According to PBE, C2 Ge2 Si3 Sn1 (space group P3m1, no. 156) has a density of states within about 0.4 eV of the Fermi energy of 0.093 states/eV per atom.
According to PBE+D4, C1 In2 O1 (space group R3m, no. 160) has a density of states within about 0.4 eV of the Fermi energy of 0.191 states/eV per atom.
According to r2SCAN, a neutral Co vacancy in Heusler MnCo2Si (space group Fm-3m, no. 225) (32-atom supercell) has a density of states within about 0.4 eV of the Fermi energy of 0.314 states/eV per atom, a spin polarization near E_F of 83.22 %, a M_tot per cell of 37 μB and a largest single-site spin moment (m_max) of 3.101 μB.
At the PBE level, Co1 Ir3 Si4 (space group Pm, no. 6) shows a density of states within about 0.4 eV of the Fermi energy of 0.367 states/eV per atom.
According to PBEsol, a substitutional In impurity at the Sn site (4-fold site) in C5 Ge1 Si4 Sn2 (space group Pm, no. 6) (1 of 4 replaced) has a density of states within about 0.4 eV of the Fermi energy of 0.103 states/eV per atom.
At the PBE+D3(BJ) level, a substitutional Br impurity at the S site (site 2 of 6) in Mo3 S6 Se2 Ta1 (space group Pm, no. 6) (1 of 12 replaced) shows a density of states within about 0.4 eV of the Fermi energy of 0.154 states/eV per atom.
According to PBEsol, Mo3 N4 V1 (space group P-3m1, no. 164) has a density of states within about 0.4 eV of the Fermi energy of 0.419 states/eV per atom.
According to vdW-DF2, C3 Nb4 Si1 (space group P63/mmc, no. 194) (remark: doubtful) has a density of states within about 0.4 eV of the Fermi energy of 0.409 states/eV per atom.
At the r2SCAN level, neutral C on the N site in C1 N1 Zr3 (space group R3c, no. 161) (30-atom supercell) shows a density of states within about 0.4 eV of the Fermi energy of 0.591 states/eV per atom.
At the LDA level, Ag1 Al1 (space group R-3m, no. 166) (remark: doubtful) shows a density of states within about 0.4 eV of the Fermi energy of 0.347 states/eV per atom.
According to LDA, a substitutional C impurity at the B site (site 3 of 4) in B4 Mo1 W1 (space group R3m, no. 160) (25% C doping) has a density of states within about 0.4 eV of the Fermi energy of 0.407 states/eV per atom.
At the PBEsol level, a substitutional Mn impurity at the Ni site (next to 1 Bi, 2 In, 6 Ni and 2 Sb) in Bi1 In2 Ni6 Sb1 (space group Pmm2, no. 25) (16.7% Mn doping) shows a density of states within about 0.4 eV of the Fermi energy of 0.718 states/eV per atom, a spin polarization near E_F of -15.23 %, a M_tot per cell of 3.052 μB and a largest single-site spin moment (m_max) of 2.346 μB.
At the LDA level, a (11-20) slab of nickeline (NiAs) (thickness t = 3.6 Å) shows a density of states within about 0.4 eV of the Fermi energy of 0.522 states/eV per atom.
According to LAK, Lu3Sc5Te (space group P-62m) has a density of states within about 0.4 eV of the Fermi energy of 0.919 states/eV per atom.
According to PBEsol, TiNb2N3 (space group Cmcm) has a density of states within about 0.4 eV of the Fermi energy of 0.371 states/eV per atom.
At the GFN1-xTB (tight binding) level, Nb2 S1 Se7 W2 (space group P3m1, no. 156) shows a density of states within about 0.4 eV of the Fermi energy of 0.582 states/eV per atom.
According to AM05, a substitutional Cl impurity at the Te site in rock-salt LaTe (1 of 16 replaced) has a density of states within about 0.4 eV of the Fermi energy of 0.696 states/eV per atom.
At the SCAN level, C1 Ge1 Si2 (space group P-4m2, no. 115) shows a density of states within about 0.4 eV of the Fermi energy of 0.129 states/eV per atom.
According to WC, Heusler VNi2Sn has a density of states within about 0.4 eV of the Fermi energy of 1.169 states/eV per atom, a spin polarization near E_F of 33.58 % and a largest single-site spin moment (m_max) of 0.782 μB.
At the PBE level, Mo1 N4 W3 (space group Cm, no. 8) shows a density of states within about 0.4 eV of the Fermi energy of 0.537 states/eV per atom.
According to PBE, Nb substituting for W in WTaTe4 (space group P-6m2) (1 in 4) (remark: doubtful) has a density of states within about 0.4 eV of the Fermi energy of 0.547 states/eV per atom.
According to r2SCAN, a neutral H interstitial in hcp Al (space group P63/mmc) (48-atom cell) (remark: doubtful) has a density of states within about 0.4 eV of the Fermi energy of 0.403 states/eV per atom.
According to r2SCAN, a substitutional Ge impurity at the Al site (next to 3 N) in Al3 In3 N4 P2 (space group P3m1, no. 156) (16.7% Ge doping) has a density of states within about 0.4 eV of the Fermi energy of 0.098 states/eV per atom.
At the r2SCAN level, a substitutional Cu impurity at the Fe site (next to 8 Co and 4 Pt) in Co3 Fe2 Pt3 (space group P-4m2, no. 115) (25% Cu doping) shows a density of states within about 0.4 eV of the Fermi energy of 0.609 states/eV per atom, a spin polarization near E_F of -53.65 %, a M_tot per cell of 22.9 μB and a largest single-site spin moment (m_max) of 3.271 μB.